DFT results

PBEsol+DMFT gives Fe5Ge [P-3m1] (-0.5% biaxial strain in the (11-20) plane) a maximum PM-phase persistent d-shell moment of 2.249 Bohr magnetons and a maximum instantaneous local moment of a d shell of 2.555 Bohr magnetons.

PBEsol+DMFT gives Ba2VInAl2S8 [P-42m] (on the lattice of Sr2VInAl2S8) a maximum PM-phase persistent d-shell moment of 2.023 Bohr magnetons and a maximum instantaneous local moment of a d shell of 2.306 Bohr magnetons.